At the LDA level, the V(Se)⁰ defect (3-fold site) in a sheet of ScSe₂ (36 atoms per supercell) shows an electron affinity of 4.5 eV.

At the PBEsol+DMFT level, the S(Si) defect (11-fold site) in Fe₃Al₂Si₃ [P-1] (1 out of 12) shows a largest lasting moment of a d shell in the paramagnet of 0.362 μB and a largest instantaneous moment of a d shell of 1.640 μB.

According to SOGGA11, the Ge(Al) defect in copper aluminate (CuAl₂O₄) [I4₁/amd] (1 out of 8) (remark: doubtful: it includes the strain energy of another functional's geometry) has a substitution energy of 2.7 eV.

According to HSE06, the (11-20) surface of YHfN2 [R-3m] (9.8 Å film) (remark: doubtful: it includes the strain energy of another functional's geometry) has a surface energy of 2.7 J/m2.